Within optB88-vdW//r2SCAN+rVV10, the reaction Mo(cht)(CO)3 → Mo(cht)(CO)2* + CO* (Mo(cht)(CO)3 = tricarbonyl(cycloheptatriene)molybdenum) on bare Co(0001) surface (in-plane cell area 0.84 nm²) (remark: not checked against measurements) is found to have an energy of the adsorbed products relative to the separated reactants, with surface annealing of -3.20 eV.

The reaction Al(iBu)3 → Al(iBu)2* + iBu* (Al(iBu)3 = triisobutylaluminium) at a full inhibitor layer of aniline (bound by aniline → C6H6N* + ½ H2; 1.9 per nm²) on bare Ru(0001) (1.57 nm² cell, gas at 10 Pa) was studied in transition-state theory on optB88-vdW//r2SCAN+rVV10 (remark: not checked against measurements; an unconfirmed saddle; with estimated vibrations), where its log k (base 10, k in s⁻¹) for the surface reaction from the adsorbed state at 250 °C equals -2.1.

The reaction MoO2Cl2 → MoO2Cl* + Cl* at a full inhibitor layer of 3-hexyne (bound by hexyne + H* → C6H11*; 2.5 per nm²), less one molecule per cell, on amorphous HfO2 with 6.7 OH/nm² (lateral cell area 1.19 nm², under 10 Pa of gas) was studied in transition-state theory on HSE06-D3(BJ)//r2SCAN+rVV10 (remark: not checked against measurements; from a constrained structure, not a true saddle; in the adsorbed product the ligand only bridges to the surface; no saddle was found; one patch of a glass that a learned potential made; the product can fall back, so it assumes a further step that takes 1 s; with estimated vibrations), where its log10 of the net rate per site in s⁻¹ at 250 °C, for this reaction in the absence of competing ones equals 2.1, its log10 of the net rate per site in s⁻¹ at 400 °C, for this reaction in the absence of competing ones equals -1.4 and its log10 of the net rate per site in s⁻¹ at 550 °C, for this reaction in the absence of competing ones equals -3.6.

Bis(ethylcyclopentadienyl)ruthenium adsorbed on a full inhibitor layer of 2,2,6,6-tetramethyl-3,5-heptanedione (enol) (bound by Hthd → C11H19O2* + ½ H2; 1.7 per nm²), less one molecule per cell, on bare TiN(100) (1.78 nm² cell) was studied in rev-vdW-DF2//r2SCAN+rVV10 (remark: not checked against measurements), where its adsorption energy for molecular (undissociated) adsorption, negative if favourable equals -1.17 eV.

Within r2SCAN+rVV10, the reaction OMe* + MoOCl4 → MoOCl4(OMe)* (bound by one of its O in the place of that OMe) on α-cristobalite SiO2(101) with 4.9 OCH3 per nm² (1.63 nm² cell) (remark: not checked against measurements) is found to have a ΔEr for forming the adsorbed products from the non-interacting reactants of -0.52 eV.

The reaction Ru(EtCp)2 → Ru(EtCp)* + EtCp* (Ru(EtCp)2 = bis(ethylcyclopentadienyl)ruthenium) at a full inhibitor layer of 1,2,4-triazole (bound by triazole → C2H2N3* + ½ H2; 5.4 per nm²), less one molecule per cell, on bare Cu(111) surface (in-plane cell area 1.48 nm²) was studied in r2SCAN+rVV10 (remark: not checked against measurements; a lower path may exist; from a constrained structure, not a true saddle; the inhibitors move aside, over an unknown barrier), where its apparent barrier (transition state vs. separated reactants) equals 1.52 eV and its transition-state energy relative to the adsorbed state equals 2.28 eV.

Within rev-vdW-DF2//r2SCAN+rVV10, the reaction HfCpCl3 → Hf(C5H5)Cl2* + Cl* (HfCpCl3 = trichloro(cyclopentadienyl)hafnium) at a full inhibitor layer of aniline (bound by aniline → C6H6N* + ½ H2; 2.7 per nm²) on bare W(110) surface (in-plane cell area 1.48 nm²) (remark: not checked against measurements; the top may be a constrained point on the way into the layer) is found to have an apparent barrier (transition state vs. separated reactants) of -0.51 eV.

Dicarbonyl(methylcyclopentadienyl)(nitrosyl)molybdenum adsorbed on a full inhibitor layer of aniline (bound by aniline → C6H6N* + ½ H2; 2.6 per nm²), less one molecule per cell, on bare Mo(110) surface (in-plane cell area 1.54 nm²) was studied in transition-state theory on rev-vdW-DF2//r2SCAN+rVV10 (remark: not checked against measurements; the adsorbed molecule has taken so much charge that it has all but reacted; with estimated vibrations), where its Arrhenius activation energy for molecular desorption (250 °C) equals 5.74 eV, its log10 of the first-order rate constant for molecular desorption in s⁻¹ at 150 °C equals -47.0, its log10 of the first-order rate constant for molecular desorption in s⁻¹ at 250 °C equals -33.9 and its log10 of the first-order rate constant for molecular desorption in s⁻¹ at 350 °C equals -25.1.

Within transition-state theory on r2SCAN+rVV10, the reaction O-H* + Ru(tmm)(CO)3 → O-Ru(CO)3(tmm·H)* (Ru(tmm)(CO)3 = tricarbonyl(trimethylenemethane)ruthenium) at a full inhibitor layer of pyridine (bound by pyridine → pyridine*; 1.9 per nm²) on disordered RuO2 on Ru(0001) with an OH density of 3.8 nm⁻² (ruthenium native-oxide model) (lateral cell area 1.57 nm², under 10 Pa of gas) (remark: not checked against measurements; one patch of a glass that a learned potential made; the product can fall back, so it assumes a further step that takes 1 s; the reference layer relaxed to a lower form; with estimated vibrations) is found to have a log10 of the net rate per site in s⁻¹ at 150 °C, for this reaction in the absence of competing ones of -6.7, a log10 of the net rate per site in s⁻¹ at 250 °C, for this reaction in the absence of competing ones of -7.1 and a log10 of the net rate per site in s⁻¹ at 350 °C, for this reaction in the absence of competing ones of -8.2.

MoCl5 adsorbed on a full inhibitor layer of (dimethylamino)dimethyl(3,3,3-trifluoropropyl)silane (bound by SiMe2(C2H4CF3)(NMe2) + H* → SiC5H10F3* + C2H7N; 1.8 per nm²) on amorphous Al2O3 with 7.2 OH per nm² (1.11 nm² cell) was studied in optB88-vdW//r2SCAN+rVV10 (remark: not checked against measurements; one patch of a glass that a learned potential made; the slab has a lower form), where its adsorption energy for molecular (undissociated) adsorption, negative if favourable equals -0.87 eV.

H2O adsorbed on a full inhibitor layer of trimethoxy(propyl)silane (bound by Si(nPr)(OMe)3 → SiC5H13O2* + CH3O*; 1.3 per nm²) on clean C54-TiSi2(001) surface (in-plane cell area 1.57 nm²) was studied in transition-state theory on r2SCAN+rVV10 (remark: this method missed its lab check on layers' densities and losses; the slab has a lower form), where its Arrhenius activation energy for molecular desorption (250 °C) equals 0.81 eV, its log10 of the attempt frequency for molecular desorption in s⁻¹ at 250 °C equals 15.8, its log10 of the first-order rate constant for molecular desorption in s⁻¹ at 150 °C equals 6.1, its log10 of the first-order rate constant for molecular desorption in s⁻¹ at 250 °C equals 7.9, its log10 of the first-order rate constant for molecular desorption in s⁻¹ at 350 °C equals 9.2 and its log10 of the first-order rate constant for molecular desorption in s⁻¹ at 450 °C equals 10.1.

MoO2Cl2 adsorbed on a full inhibitor layer of octylphosphonic acid (bound by OctPO3H2 + NH2* → PC8H18O3* + NH3; 4.3 per nm²) on amorphous Si3N4, surface groups: 4.3 NH2/nm² + 4.3 NH/nm² (lateral cell area 1.16 nm², under 10 Pa of gas) was studied in transition-state theory on HSE06-D3(BJ)//r2SCAN+rVV10 (remark: not checked against measurements; one patch of a glass that a learned potential made; the slab has a lower form; with estimated vibrations), where its log₁₀ of the equilibrium fractional surface coverage of the undissociated molecule at 400 °C, reactions excluded equals -10.0.

The reaction Ge-H* + PH2(tBu) → Ge-PH2* + isobutane (PH2(tBu) = (tert-butyl)phosphine) on hydrogen-passivated Si0.5Ge0.5(100)-(2×1) surface with a single H on every dimer atom (lateral cell area 1.22 nm², under 10 Pa of gas) was studied in transition-state theory on optB88-vdW//r2SCAN+rVV10 (remark: r2SCAN+rVV10 missed its lab check on sticking probabilities; a lower path may exist; a structure isn't fully relaxed; one random arrangement of the alloy; with estimated vibrations), where its log k (base 10, k in s⁻¹) for the surface reaction from the adsorbed state at 250 °C equals -13.3.

Within optB88-vdW//r2SCAN+rVV10, an inhibitor layer of butylphosphonic acid (bound by BuPO3H2 → PC4H10O3* + ½ H2) on bare TaN(100), cubic phase, distorted (in-plane cell area 1.54 nm²) (remark: r2SCAN+rVV10 missed its lab check on layers' densities and losses; its electronic state is in doubt; r2SCAN+rVV10's magnetism here may be an artefact) is found to have a reaction energy per additional molecule on increasing the coverage from 0 to 0.6 nm⁻² of -3.84 eV.